r2SCAN ΔSCF predicts that Hf_{Al} in alpha-Al2O3 (charge +1, atom: Al with 6 O at 1.83 to 2.02 Å, 2.8 Å from the defect) (remark: such values missed their lab check, which had only other elements) has an E_B(Al 2p) − E_B(Al 2p, perfect crystal) of 0.53 eV, an initial-state Al 2p binding-energy shift with respect to the pristine crystal of 0.55 eV and a core-hole screening component of the aluminum 2p XPS chemical shift vs. the defect-free crystal of -0.02 eV.